At the r2SCAN level, Nb4NiGe (P4/mcc) shows a bulk modulus B0 of 194 GPa. At the r2SCAN level, rhombohedral PtF3 (platinum trifluoride) (#148) shows a bulk modulus B0 of 43 GPa. According to r2SCAN, tetragonal SnMgTm (#139) has a bulk modulus B0 of 64 GPa. According to r2SCAN, monoclinic Cu2PtY8 (#12) has a bulk modulus B0 of 55 GPa. At the r2SCAN level, tetragonal Pd3MnSr2Ge4 (#115) shows a bulk modulus B0 of 85 GPa. At the r2SCAN level, tetragonal Ir5CoMg2B2 (#127) shows a bulk modulus B0 of 237 GPa. According to r2SCAN, Fe6NiPt (Cmmm) has a bulk modulus B0 of 191 GPa. According to r2SCAN, SrZnAl3 (I4mm) has a bulk modulus B0 of 62 GPa. At the r²SCAN+rVV10 level, orthorhombic GeSbS (#52) shows a bulk modulus B0 of 21 GPa. According to r2SCAN, monoclinic FeVTi4 (#12) has a bulk modulus B0 of 114 GPa. According to r²SCAN+rVV10, triclinic BaSiAs3 (#1) has a bulk modulus B0 of 32 GPa. According to r2SCAN, GdCoC2 (Amm2) has a bulk modulus B0 of 173 GPa.